GGA-PBEsol predicts that antiperovskite Lu3InN in Pm-3m has a net magnetic moment μ of 0.00 μB per atom.
r²SCAN predicts that AgCdO4V in I-4 has a net magnetic moment μ of 0.00 μB per atom.